formula & space group & system & method & result \\
\hline
intermetallic LuNi & Cmcm & (150) face, without spin polarization & r2SCAN & work function Φ 3.23 eV \\
thallium copper oxide (TlCu5O3) & P-3m1 & - & r2SCAN+U+rVV10 & atomic volume 15.2 Å³/atom \\